Relaxed structures from a DFT study of Cd on Ga's site next to Si on Ga's site in GaN (P63mc)

They can include metastable forms and reference structures, such as a clean host or a free molecule. Learned potentials proposed many of the starting structures, and made any amorphous part.

A periodic cell (CdGa148N150Si, charge +1, net moment 1 μB), relaxed in DD-r2SCAN (18.4% exact exchange):
300
Lattice="15.8551 0 0 -7.9275 13.7309 0 0 0 15.4707" pbc="T T T"
Ga -0.028 1.789 0.035
Ga 3.164 1.831 0.002
Ga 9.513 1.837 0.004
Ga 11.063 4.542 0.002
Cd -1.65 4.605 0.009
Ga 1.647 4.614 0.025
Ga 4.769 4.583 0.003
Ga 7.913 4.579 0.002
Ga 3.179 7.334 0
Ga 6.348 7.324 -0.001
Ga -4.766 10.08 0.002
Ga 1.598 10.089 0.001
Ga 4.761 10.059 0.001
Ga 7.924 10.07 -0.001
Ga -6.348 12.807 0.008
Ga -3.174 12.818 0
Ga -0.002 12.816 0.002
Ga 3.181 12.796 0.013
Ga 6.314 12.805 0.009
N 12.672 1.821 1.777
N 3.164 1.831 1.944
N 6.341 1.83 1.941
N 9.513 1.829 1.94
N 4.758 4.577 1.945
N 7.926 4.575 1.944
N 11.101 4.565 1.94
N -3.164 7.32 1.942
N 0.002 7.327 1.944
N 3.172 7.323 1.944
N 6.345 7.322 1.943
N 9.519 7.318 1.94
N -4.758 10.07 1.944
N -1.586 10.07 1.941
N 1.59 10.073 1.944
N 4.759 10.067 1.943
N 7.927 10.07 1.941
N -6.346 12.815 1.946
N -3.175 12.816 1.943
N -0.001 12.815 1.944
N 3.172 12.809 1.947
N 6.336 12.816 1.943
N -0.009 1.828 1.953
N 1.589 4.577 1.953
N -1.574 4.561 2.145
Ga 1.588 0.909 2.588
Ga 4.755 0.914 2.578
Ga 7.921 0.912 2.579
Ga 11.085 0.905 2.56
Ga 14.262 0.91 2.565
Ga 0.019 3.657 2.629
Ga 3.178 3.661 2.588
Ga 6.342 3.66 2.582
Ga 9.507 3.662 2.583
Ga 12.676 3.654 2.592
Ga -1.578 6.419 2.613
Ga 1.584 6.415 2.588
Ga 4.759 6.409 2.58
Ga 7.93 6.407 2.578
Ga 11.106 6.406 2.576
Ga -3.17 9.154 2.578
Ga 0.001 9.158 2.579
Ga 3.171 9.153 2.581
Ga 6.344 9.151 2.58
Ga 9.514 9.151 2.576
Ga -4.756 11.898 2.582
Ga -1.589 11.899 2.578
Ga 1.579 11.897 2.584
Ga 4.754 11.889 2.586
Ga 7.928 11.896 2.582
N 1.582 0.912 4.526
N 4.755 0.915 4.522
N 7.927 0.915 4.52
N 11.105 0.917 4.497
N 14.255 0.92 4.502
N 12.668 3.637 4.529
N 3.174 3.66 4.528
N 6.342 3.66 4.523
N 9.51 3.66 4.521
N 1.585 6.407 4.53
N 4.758 6.407 4.522
N 7.929 6.406 4.521
N 11.101 6.402 4.521
N -3.173 9.154 4.522
N 0.001 9.157 4.523
N 3.172 9.155 4.523
N 6.342 9.153 4.523
N 9.512 9.152 4.52
N -4.758 11.9 4.523
N -1.587 11.901 4.521
N 1.584 11.902 4.524
N 4.755 11.898 4.523
N 7.925 11.901 4.522
N 0.019 3.649 4.562
N -1.585 6.42 4.554
Ga -1.586 4.573 5.143
Ga -0.002 1.823 5.167
Ga 3.171 1.829 5.16
Ga 6.341 1.83 5.158
Ga 9.512 1.83 5.15
Ga 12.677 1.823 5.174
Ga 1.595 4.578 5.175
Ga 4.76 4.578 5.159
Ga 7.925 4.577 5.158
Ga 11.093 4.574 5.16
Ga -3.174 7.327 5.167
Ga 0.003 7.329 5.169
Ga 3.174 7.324 5.157
Ga 6.344 7.322 5.157
Ga 9.514 7.321 5.154
Ga -4.758 10.068 5.156
Ga -1.587 10.07 5.155
Ga 1.586 10.07 5.158
Ga 4.757 10.066 5.16
Ga 7.927 10.067 5.157
Ga -6.343 12.811 5.16
Ga -3.172 12.815 5.157
Ga -0.003 12.815 5.158
Ga 3.17 12.814 5.151
Ga 6.339 12.814 5.152
N -0.004 1.825 7.109
N 3.169 1.829 7.103
N 6.341 1.83 7.102
N 9.513 1.828 7.094
N 12.681 1.825 7.11
N -1.589 4.574 7.097
N 1.587 4.577 7.116
N 4.757 4.577 7.102
N 7.928 4.575 7.102
N 11.096 4.575 7.103
N -3.175 7.324 7.109
N 0.002 7.326 7.11
N 3.174 7.325 7.1
N 6.343 7.323 7.101
N 9.512 7.323 7.098
N -4.759 10.07 7.099
N -1.587 10.071 7.098
N 1.587 10.071 7.101
N 4.757 10.07 7.103
N 7.927 10.07 7.101
N -6.345 12.814 7.103
N -3.173 12.816 7.101
N -0.001 12.816 7.102
N 3.171 12.816 7.095
N 6.34 12.814 7.095
Ga 1.586 0.913 7.736
Ga 4.756 0.914 7.736
Ga 7.926 0.915 7.735
Ga 11.091 0.911 7.734
Ga 14.268 0.908 7.735
Ga -0.005 3.661 7.734
Ga 3.175 3.66 7.736
Ga 6.342 3.661 7.735
Ga 9.511 3.658 7.735
Ga 12.683 3.663 7.732
Ga -1.587 6.406 7.731
Ga 1.59 6.412 7.734
Ga 4.758 6.408 7.734
Ga 7.928 6.408 7.734
Ga 11.094 6.407 7.733
Ga -3.172 9.158 7.732
Ga -0.001 9.159 7.733
Ga 3.171 9.154 7.734
Ga 6.343 9.153 7.735
Ga 9.512 9.153 7.734
Ga -4.757 11.899 7.734
Ga -1.587 11.9 7.734
Ga 1.585 11.901 7.733
Ga 4.755 11.9 7.734
Ga 7.925 11.898 7.735
N 1.583 0.915 9.683
N 4.754 0.916 9.682
N 7.928 0.917 9.682
N 11.091 0.911 9.676
N 14.267 0.909 9.677
N -0.006 3.661 9.69
N 3.174 3.659 9.68
N 6.341 3.66 9.68
N 9.511 3.656 9.682
N 12.681 3.661 9.68
N -1.587 6.406 9.682
N 1.591 6.412 9.674
N 4.758 6.408 9.679
N 7.928 6.407 9.679
N 11.093 6.405 9.677
N -3.173 9.16 9.675
N -0.001 9.162 9.675
N 3.171 9.155 9.679
N 6.342 9.154 9.68
N 9.512 9.153 9.68
N -4.759 11.902 9.679
N -1.587 11.902 9.679
N 1.586 11.903 9.68
N 4.755 11.902 9.683
N 7.923 11.901 9.683
Ga -0.005 1.823 10.3
Ga 3.17 1.83 10.312
Ga 6.34 1.831 10.312
Ga 9.512 1.828 10.317
Ga 12.678 1.824 10.285
Ga -1.595 4.579 10.315
Ga 1.592 4.584 10.293
Ga 4.758 4.579 10.31
Ga 7.925 4.577 10.309
Ga 11.093 4.577 10.308
Ga -3.178 7.329 10.297
Ga 0.006 7.331 10.296
Ga 3.174 7.326 10.311
Ga 6.343 7.323 10.311
Ga 9.512 7.323 10.313
Ga -4.759 10.071 10.31
Ga -1.587 10.071 10.311
Ga 1.586 10.071 10.31
Ga 4.756 10.068 10.309
Ga 7.927 10.068 10.312
Ga -6.344 12.813 10.311
Ga -3.173 12.815 10.311
Ga -0.002 12.815 10.31
Ga 3.168 12.815 10.314
Ga 6.34 12.813 10.316
N 12.677 1.813 12.224
N 1.594 4.586 12.24
N -3.186 7.334 12.235
N 0.015 7.336 12.233
N -0.018 1.817 12.259
N 3.162 1.832 12.262
N 6.341 1.83 12.26
N 9.521 1.824 12.274
N -1.604 4.575 12.291
N 4.757 4.578 12.257
N 7.925 4.576 12.255
N 11.094 4.572 12.259
N 3.175 7.326 12.257
N 6.344 7.323 12.257
N 9.514 7.321 12.261
N -4.762 10.074 12.255
N -1.587 10.071 12.256
N 1.59 10.076 12.255
N 4.758 10.07 12.256
N 7.927 10.072 12.26
N -6.347 12.817 12.258
N -3.175 12.818 12.258
N -0.002 12.816 12.257
N 3.171 12.82 12.269
N 6.338 12.823 12.274
Ga 0.012 3.663 12.816
Ga 1.58 0.912 12.884
Ga 4.753 0.915 12.89
Ga 7.925 0.912 12.89
Ga 11.108 0.914 12.885
Ga 14.243 0.921 12.878
Ga 12.653 3.622 12.872
Ga 3.174 3.665 12.883
Ga 6.34 3.661 12.888
Ga 9.503 3.662 12.888
Ga 1.586 6.417 12.882
Ga 4.759 6.41 12.89
Ga 7.928 6.407 12.889
Ga 11.103 6.407 12.885
Ga -1.585 6.453 12.857
Ga -3.175 9.161 12.886
Ga 0.004 9.163 12.887
Ga 3.171 9.156 12.888
Ga 6.343 9.152 12.888
Ga 9.513 9.154 12.889
Ga -4.759 11.902 12.887
Ga -1.589 11.901 12.889
Ga 1.582 11.902 12.889
Ga 4.753 11.892 12.889
Ga 7.926 11.9 12.89
N 1.556 0.913 14.836
N 4.749 0.919 14.837
N 7.944 0.915 14.837
N 12.518 3.399 14.812
N 0.206 3.549 14.751
N 3.186 3.66 14.832
N 6.338 3.658 14.833
N 9.482 3.653 14.832
N 1.589 6.418 14.834
N 4.76 6.41 14.837
N 7.932 6.406 14.835
N 11.12 6.375 14.836
N -1.567 6.6 14.753
N -3.185 9.184 14.832
N 0.02 9.198 14.832
N 3.174 9.161 14.834
N 6.345 9.154 14.834
N 9.512 9.153 14.836
N -4.767 11.912 14.834
N -1.588 11.911 14.835
N 1.596 11.925 14.835
N 4.753 11.892 14.835
N 7.907 11.922 14.839
N 11.203 0.938 14.888
N 14.12 0.987 14.885
Ga 6.343 1.83 15.469
Si 12.637 1.801 15.461
Ga 9.522 7.314 15.467
Ga -3.173 7.356 15.467
Ga 0.015 7.371 15.468
Ga -1.585 10.079 15.466

A periodic cell (CdGa148N150Si), relaxed in DD-r2SCAN (18.4% exact exchange):
300
Lattice="15.8551 0 0 -7.9275 13.7309 0 0 0 15.4707" pbc="T T T"
Ga 0.007 1.838 0.001
Ga 9.519 1.842 0.002
Ga 11.075 4.543 0.002
Cd -1.591 4.581 -0.001
Ga 4.769 4.577 0
Ga 7.916 4.579 0.002
Ga 6.345 7.324 -0.001
Ga -4.766 10.082 0.002
Ga 1.596 10.085 0
Ga 4.759 10.059 0.001
Ga 7.922 10.073 -0.001
Ga -6.343 12.807 0.005
Ga -3.174 12.816 -0.001
Ga 0 12.815 0.002
Ga 3.184 12.798 0.012
Ga 6.319 12.82 0.005
N 12.672 1.824 1.775
N -0.004 1.83 1.942
N 3.167 1.83 1.94
N 6.343 1.83 1.942
N 9.514 1.83 1.941
N 1.589 4.575 1.944
N 4.76 4.577 1.946
N 7.925 4.577 1.946
N 11.095 4.57 1.943
N -3.172 7.328 1.946
N -0.001 7.328 1.944
N 3.171 7.323 1.944
N 6.343 7.323 1.944
N 9.515 7.32 1.942
N -4.761 10.073 1.947
N -1.586 10.071 1.943
N 1.589 10.074 1.946
N 4.758 10.068 1.945
N 7.925 10.071 1.943
N -6.345 12.813 1.948
N -3.173 12.816 1.944
N 0 12.815 1.945
N 3.172 12.81 1.947
N 6.336 12.818 1.942
N -1.587 4.575 2.166
Ga 1.584 0.914 2.577
Ga 4.753 0.916 2.574
Ga 7.923 0.913 2.578
Ga 11.091 0.909 2.556
Ga 14.27 0.92 2.55
Ga 0.009 3.664 2.61
Ga 3.171 3.663 2.576
Ga 6.34 3.661 2.581
Ga 9.507 3.665 2.582
Ga 12.677 3.665 2.587
Ga -1.586 6.418 2.609
Ga 1.58 6.405 2.575
Ga 4.756 6.408 2.577
Ga 7.929 6.408 2.578
Ga 11.105 6.408 2.575
Ga -3.173 9.155 2.578
Ga 0 9.154 2.576
Ga 3.17 9.151 2.578
Ga 6.343 9.151 2.579
Ga 9.513 9.153 2.576
Ga -4.758 11.9 2.581
Ga -1.588 11.899 2.577
Ga 1.581 11.897 2.583
Ga 4.756 11.892 2.583
Ga 7.928 11.899 2.579
N 1.583 0.912 4.522
N 4.756 0.916 4.52
N 7.928 0.915 4.521
N 11.105 0.917 4.497
N 14.255 0.922 4.495
N 12.662 3.637 4.532
N 3.174 3.661 4.523
N 6.342 3.66 4.524
N 9.507 3.66 4.522
N 1.584 6.407 4.525
N 4.757 6.408 4.522
N 7.927 6.407 4.523
N 11.099 6.404 4.523
N -3.174 9.158 4.524
N 0.002 9.159 4.523
N 3.171 9.155 4.523
N 6.341 9.154 4.523
N 9.51 9.154 4.522
N -4.758 11.901 4.525
N -1.586 11.902 4.522
N 1.585 11.903 4.524
N 4.756 11.898 4.522
N 7.924 11.901 4.521
N 0.018 3.651 4.556
N -1.587 6.428 4.557
Ga 9.514 1.83 5.149
Ga -1.588 4.575 5.13
Ga 6.339 12.818 5.148
Ga -0.002 1.826 5.158
Ga 3.169 1.831 5.155
Ga 6.341 1.83 5.157
Ga 12.679 1.825 5.17
Ga 1.592 4.577 5.167
Ga 4.757 4.577 5.155
Ga 7.924 4.577 5.158
Ga 11.092 4.574 5.16
Ga -3.175 7.329 5.167
Ga 0.002 7.328 5.166
Ga 3.17 7.322 5.154
Ga 6.342 7.322 5.157
Ga 9.513 7.322 5.155
Ga -4.759 10.07 5.156
Ga -1.586 10.07 5.155
Ga 1.585 10.07 5.157
Ga 4.756 10.067 5.159
Ga 7.926 10.069 5.157
Ga -6.343 12.815 5.157
Ga -3.172 12.816 5.156
Ga -0.002 12.815 5.158
Ga 3.171 12.816 5.15
N -0.004 1.824 7.102
N 3.17 1.829 7.099
N 6.342 1.829 7.102
N 9.513 1.829 7.094
N 12.681 1.825 7.107
N -1.589 4.575 7.089
N 1.588 4.577 7.11
N 4.758 4.577 7.1
N 7.928 4.576 7.103
N 11.095 4.576 7.104
N -3.176 7.325 7.11
N 0.002 7.326 7.109
N 3.174 7.325 7.098
N 6.342 7.323 7.101
N 9.511 7.324 7.1
N -4.76 10.07 7.1
N -1.586 10.071 7.099
N 1.587 10.071 7.101
N 4.757 10.071 7.103
N 7.926 10.07 7.102
N -6.345 12.815 7.101
N -3.172 12.816 7.101
N 0 12.816 7.103
N 3.171 12.817 7.095
N 6.34 12.815 7.092
Ga 1.585 0.915 7.734
Ga 4.755 0.915 7.736
Ga 7.927 0.916 7.736
Ga 11.093 0.912 7.735
Ga 14.27 0.91 7.734
Ga -0.006 3.662 7.73
Ga 3.173 3.66 7.734
Ga 6.341 3.661 7.735
Ga 9.512 3.659 7.736
Ga 12.686 3.665 7.731
Ga -1.586 6.403 7.73
Ga 1.588 6.41 7.733
Ga 4.756 6.408 7.734
Ga 7.927 6.408 7.735
Ga 11.095 6.408 7.735
Ga -3.172 9.157 7.734
Ga -0.001 9.157 7.734
Ga 3.17 9.153 7.734
Ga 6.342 9.153 7.735
Ga 9.512 9.154 7.735
Ga -4.758 11.9 7.734
Ga -1.587 11.9 7.735
Ga 1.586 11.9 7.734
Ga 4.756 11.901 7.734
Ga 7.925 11.901 7.734
N 1.585 0.915 9.678
N 4.756 0.916 9.681
N 7.929 0.917 9.683
N 11.092 0.912 9.677
N 14.268 0.909 9.673
N -0.004 3.66 9.681
N 3.175 3.658 9.676
N 6.342 3.66 9.679
N 9.513 3.657 9.683
N 12.684 3.662 9.677
N -1.586 6.404 9.679
N 1.59 6.411 9.671
N 4.757 6.408 9.678
N 7.928 6.407 9.68
N 11.093 6.405 9.677
N -3.172 9.159 9.675
N 0 9.16 9.676
N 3.171 9.155 9.679
N 6.342 9.154 9.68
N 9.511 9.153 9.68
N -4.758 11.901 9.678
N -1.586 11.902 9.68
N 1.587 11.902 9.681
N 4.756 11.902 9.683
N 7.923 11.901 9.681
Ga -0.004 1.826 10.307
Ga 3.169 1.831 10.315
Ga 6.341 1.831 10.314
Ga 9.514 1.829 10.32
Ga 12.682 1.827 10.288
Ga -1.588 4.577 10.328
Ga 1.589 4.58 10.3
Ga 4.756 4.577 10.312
Ga 7.926 4.577 10.312
Ga 11.098 4.577 10.312
Ga -3.175 7.326 10.301
Ga 0.004 7.326 10.301
Ga 3.171 7.323 10.314
Ga 6.342 7.322 10.313
Ga 9.513 7.323 10.316
Ga -4.758 10.07 10.313
Ga -1.587 10.069 10.314
Ga 1.585 10.069 10.313
Ga 4.756 10.068 10.311
Ga 7.927 10.069 10.314
Ga -6.343 12.816 10.312
Ga -3.173 12.815 10.313
Ga -0.001 12.815 10.313
Ga 3.17 12.816 10.317
Ga 6.341 12.817 10.319
N 12.679 1.815 12.224
N 1.599 4.584 12.234
N -3.186 7.334 12.235
N 0.014 7.333 12.235
N -0.014 1.81 12.251
N 3.165 1.83 12.261
N 6.344 1.829 12.26
N 9.523 1.825 12.276
N -1.596 4.571 12.286
N 4.76 4.577 12.255
N 7.927 4.576 12.256
N 11.097 4.572 12.259
N 3.175 7.325 12.257
N 6.344 7.323 12.258
N 9.513 7.322 12.261
N -4.761 10.073 12.255
N -1.586 10.07 12.258
N 1.59 10.075 12.256
N 4.757 10.07 12.257
N 7.926 10.072 12.26
N -6.345 12.813 12.256
N -3.173 12.816 12.258
N 0 12.815 12.258
N 3.172 12.821 12.27
N 6.338 12.823 12.274
Ga 1.579 0.912 12.894
Ga 4.753 0.915 12.892
Ga 7.927 0.912 12.892
Ga 11.114 0.917 12.889
Ga 14.25 0.927 12.883
Ga 12.667 3.629 12.884
Ga 0.026 3.652 12.877
Ga 3.172 3.665 12.893
Ga 6.341 3.662 12.891
Ga 9.509 3.665 12.893
Ga -1.586 6.441 12.876
Ga 1.583 6.408 12.887
Ga 4.757 6.407 12.892
Ga 7.928 6.407 12.891
Ga 11.106 6.406 12.889
Ga -3.175 9.156 12.892
Ga 0.003 9.155 12.892
Ga 3.17 9.153 12.891
Ga 6.343 9.152 12.89
Ga 9.514 9.154 12.892
Ga -4.759 11.9 12.891
Ga -1.588 11.899 12.892
Ga 1.584 11.901 12.891
Ga 4.755 11.893 12.892
Ga 7.928 11.902 12.892
N 1.573 0.885 14.838
N 4.758 0.915 14.837
N 7.949 0.914 14.838
N 12.502 3.403 14.815
N 0.178 3.561 14.759
N 3.21 3.66 14.834
N 6.347 3.658 14.835
N 9.482 3.657 14.835
N 1.587 6.41 14.833
N 4.762 6.41 14.837
N 7.93 6.407 14.837
N 11.113 6.38 14.838
N -1.589 6.617 14.76
N -3.193 9.192 14.835
N 0.021 9.197 14.834
N 3.175 9.157 14.836
N 6.344 9.154 14.835
N 9.508 9.154 14.838
N -4.763 11.905 14.836
N -1.584 11.909 14.836
N 1.599 11.924 14.837
N 4.757 11.892 14.837
N 7.907 11.92 14.839
N 11.204 0.937 14.89
N 14.123 0.989 14.883
Ga 3.162 1.831 15.463
Ga 6.345 1.831 15.468
Si 12.644 1.81 15.455
Ga 1.612 4.568 15.462
Ga 3.169 7.321 15.468
Ga 9.522 7.315 15.467
Ga -3.171 7.356 15.466
Ga 0.003 7.355 15.462
Ga -1.587 10.073 15.464

A periodic cell (CdGa148N150Si), relaxed in r2SCAN:
300
Lattice="15.919 0 0 -7.9595 13.7863 0 0 0 15.5531" pbc="T T T"
Ga 0.006 1.846 0.002
Ga 9.558 1.849 0.003
Cd -1.598 4.601 0
Ga 4.788 4.595 0.001
Ga 7.948 4.597 0.003
Ga 11.12 4.561 0.003
Ga 6.371 7.353 0
Ga -4.785 10.123 0.003
Ga 1.603 10.126 0.001
Ga 4.779 10.099 0.002
Ga 7.954 10.113 0
Ga 3.197 12.85 0.013
Ga -6.368 12.859 0.006
Ga -3.187 12.868 0
Ga 0 12.867 0.003
Ga 6.344 12.871 0.006
N 12.723 1.832 1.782
N 3.179 1.837 1.95
N -0.004 1.838 1.952
N 6.368 1.837 1.952
N 9.552 1.838 1.95
N 1.595 4.593 1.954
N 4.779 4.596 1.956
N 7.957 4.595 1.956
N 11.139 4.588 1.952
N 9.554 7.35 1.952
N -3.185 7.357 1.955
N -0.001 7.357 1.954
N 3.184 7.352 1.953
N 6.369 7.353 1.954
N -4.78 10.113 1.957
N -1.593 10.112 1.952
N 1.596 10.114 1.955
N 4.777 10.108 1.954
N 7.957 10.111 1.952
N -6.371 12.864 1.957
N -3.186 12.867 1.953
N 0 12.867 1.955
N 3.185 12.862 1.957
N 6.362 12.869 1.951
N -1.594 4.593 2.177
Ga 1.59 0.918 2.592
Ga 4.772 0.92 2.589
Ga 7.955 0.917 2.593
Ga 11.136 0.913 2.57
Ga 14.327 0.923 2.565
Ga 0.009 3.678 2.625
Ga 3.183 3.678 2.591
Ga 6.366 3.676 2.595
Ga 9.545 3.68 2.596
Ga 12.728 3.679 2.601
Ga -1.592 6.444 2.624
Ga 1.586 6.431 2.589
Ga 4.775 6.433 2.592
Ga 7.961 6.434 2.593
Ga 11.15 6.434 2.59
Ga -3.186 9.192 2.593
Ga 0 9.191 2.591
Ga 3.183 9.187 2.593
Ga 6.368 9.188 2.594
Ga 9.551 9.19 2.591
Ga -4.777 11.948 2.596
Ga -1.595 11.947 2.592
Ga 1.587 11.945 2.598
Ga 4.776 11.94 2.598
Ga 7.96 11.947 2.593
N 1.589 0.916 4.545
N 4.775 0.919 4.543
N 7.96 0.919 4.544
N 11.15 0.92 4.519
N 14.313 0.926 4.518
N 3.187 3.676 4.546
N 6.368 3.675 4.547
N 9.546 3.675 4.545
N 1.591 6.433 4.548
N 4.776 6.434 4.545
N 7.959 6.433 4.546
N 11.144 6.43 4.547
N -3.187 9.195 4.548
N 0.002 9.195 4.546
N 3.184 9.192 4.546
N 6.367 9.191 4.547
N 9.549 9.191 4.545
N -4.777 11.949 4.548
N -1.593 11.95 4.545
N 4.775 11.946 4.545
N 7.956 11.949 4.544
N 1.591 11.951 4.547
N 0.018 3.665 4.579
N 12.713 3.652 4.555
N -1.594 6.454 4.581
Ga -0.002 1.834 5.187
Ga 3.182 1.838 5.183
Ga 6.366 1.837 5.185
Ga 9.552 1.838 5.177
Ga 12.73 1.833 5.198
Ga -1.594 4.593 5.159
Ga 1.598 4.596 5.196
Ga 4.776 4.595 5.184
Ga 7.956 4.596 5.187
Ga 11.137 4.593 5.189
Ga -3.187 7.358 5.196
Ga 0.002 7.358 5.195
Ga 3.183 7.352 5.182
Ga 6.367 7.352 5.185
Ga 9.552 7.352 5.183
Ga -4.778 10.111 5.185
Ga -1.593 10.11 5.183
Ga 1.592 10.11 5.185
Ga 4.775 10.107 5.187
Ga 7.958 10.11 5.185
Ga -6.369 12.867 5.185
Ga -3.185 12.868 5.185
Ga -0.003 12.867 5.186
Ga 3.184 12.867 5.178
Ga 6.365 12.87 5.176
N -0.004 1.832 7.139
N 3.183 1.836 7.136
N 6.367 1.837 7.139
N 9.552 1.836 7.131
N 12.733 1.833 7.144
N -1.596 4.593 7.126
N 1.594 4.596 7.147
N 4.777 4.595 7.137
N 7.96 4.594 7.14
N 11.14 4.594 7.141
N -3.189 7.355 7.148
N 0.002 7.356 7.146
N 3.186 7.354 7.135
N 6.368 7.353 7.138
N 9.549 7.353 7.136
N -4.779 10.111 7.137
N -1.593 10.112 7.136
N 1.593 10.112 7.138
N 4.776 10.111 7.14
N 7.958 10.111 7.138
N -6.37 12.866 7.138
N -3.185 12.868 7.138
N 0 12.868 7.139
N 3.183 12.868 7.131
N 6.366 12.867 7.129
Ga 1.591 0.918 7.776
Ga 4.774 0.919 7.778
Ga 7.959 0.919 7.778
Ga 11.138 0.916 7.776
Ga 14.327 0.914 7.775
Ga -0.006 3.677 7.772
Ga 3.186 3.675 7.777
Ga 6.367 3.676 7.777
Ga 9.551 3.674 7.778
Ga 12.737 3.68 7.773
Ga -1.593 6.429 7.773
Ga 1.595 6.436 7.776
Ga 4.775 6.433 7.776
Ga 7.959 6.434 7.777
Ga 11.139 6.433 7.778
Ga -3.185 9.194 7.776
Ga -0.001 9.194 7.777
Ga 3.183 9.19 7.776
Ga 6.368 9.19 7.777
Ga 9.551 9.191 7.777
Ga -4.777 11.948 7.776
Ga -1.594 11.948 7.777
Ga 1.592 11.948 7.776
Ga 4.775 11.949 7.775
Ga 7.957 11.948 7.776
N 1.591 0.918 9.729
N 4.775 0.919 9.732
N 7.961 0.92 9.734
N 11.137 0.915 9.727
N 14.326 0.913 9.723
N -0.004 3.675 9.732
N 3.188 3.673 9.726
N 6.368 3.675 9.73
N 9.551 3.671 9.734
N 12.735 3.677 9.728
N -1.592 6.43 9.73
N 1.597 6.437 9.722
N 4.776 6.433 9.729
N 7.96 6.433 9.73
N 11.138 6.431 9.728
N -3.185 9.196 9.726
N 0 9.197 9.727
N 3.184 9.191 9.729
N 6.368 9.191 9.731
N 9.55 9.19 9.73
N -4.777 11.949 9.729
N -1.593 11.95 9.73
N 7.955 11.949 9.732
N 1.594 11.95 9.731
N 4.775 11.95 9.733
Ga 12.734 1.834 10.344
Ga -0.004 1.833 10.363
Ga 3.182 1.838 10.371
Ga 6.366 1.838 10.37
Ga 9.553 1.836 10.375
Ga -1.595 4.595 10.384
Ga 1.596 4.598 10.356
Ga 4.776 4.595 10.368
Ga 7.958 4.595 10.368
Ga 11.143 4.595 10.368
Ga -3.188 7.356 10.357
Ga 0.004 7.355 10.357
Ga 3.184 7.352 10.369
Ga 6.367 7.351 10.369
Ga 9.551 7.352 10.371
Ga -4.777 10.111 10.368
Ga -1.593 10.11 10.37
Ga 1.592 10.11 10.368
Ga 4.775 10.108 10.367
Ga 7.959 10.11 10.37
Ga -6.369 12.867 10.368
Ga -3.185 12.867 10.369
Ga -0.001 12.866 10.368
Ga 3.183 12.868 10.372
Ga 6.366 12.869 10.374
N -0.014 1.818 12.315
N 3.178 1.837 12.325
N 6.369 1.836 12.325
N 9.562 1.832 12.34
N 12.73 1.823 12.287
N 1.605 4.603 12.298
N 4.78 4.596 12.319
N 7.959 4.594 12.32
N 11.142 4.591 12.324
N -3.199 7.363 12.299
N 0.014 7.362 12.299
N 3.188 7.355 12.322
N 6.369 7.352 12.322
N 9.552 7.351 12.326
N -4.78 10.114 12.319
N -1.593 10.11 12.323
N 1.596 10.116 12.321
N 4.777 10.11 12.321
N 7.958 10.113 12.325
N -6.37 12.865 12.32
N -3.186 12.868 12.322
N 0 12.867 12.323
N 3.185 12.873 12.334
N 6.363 12.874 12.338
N -1.602 4.59 12.35
Ga 0.026 3.667 12.946
Ga -1.593 6.467 12.945
Ga 1.585 0.915 12.964
Ga 4.772 0.919 12.962
Ga 7.959 0.916 12.962
Ga 11.159 0.921 12.958
Ga 14.307 0.931 12.952
Ga 12.718 3.643 12.953
Ga 3.184 3.68 12.962
Ga 6.367 3.677 12.961
Ga 9.547 3.68 12.963
Ga 1.59 6.433 12.957
Ga 4.776 6.433 12.961
Ga 7.96 6.433 12.961
Ga 11.151 6.432 12.958
Ga -3.188 9.193 12.962
Ga 0.003 9.192 12.962
Ga 3.183 9.19 12.96
Ga 6.368 9.189 12.959
Ga 9.552 9.191 12.961
Ga -4.778 11.948 12.961
Ga -1.594 11.947 12.961
Ga 1.59 11.949 12.961
Ga 4.775 11.941 12.961
Ga 7.96 11.95 12.961
N 0.179 3.575 14.836
N -1.595 6.645 14.837
N 1.579 0.888 14.916
N 4.777 0.918 14.915
N 7.981 0.918 14.916
N 12.552 3.416 14.892
N 3.222 3.675 14.912
N 6.372 3.673 14.913
N 9.521 3.672 14.913
N 1.593 6.436 14.911
N 4.781 6.436 14.915
N 7.962 6.433 14.915
N 11.158 6.405 14.916
N -3.206 9.229 14.913
N 0.021 9.234 14.913
N 3.187 9.194 14.914
N 6.369 9.191 14.913
N 9.547 9.191 14.916
N 4.776 11.94 14.914
N -4.782 11.953 14.914
N -1.591 11.957 14.914
N 1.605 11.972 14.915
N 7.939 11.968 14.917
N 11.25 0.94 14.968
N 14.179 0.993 14.961
Ga 3.175 1.839 15.546
Si 12.695 1.818 15.537
Ga 1.618 4.586 15.545
Ga -3.183 7.386 15.549
Ga 0.003 7.384 15.545
Ga -1.593 10.113 15.548
Ga 6.371 1.838 15.551
Ga 9.56 7.344 15.551
Ga 3.182 7.351 15.551
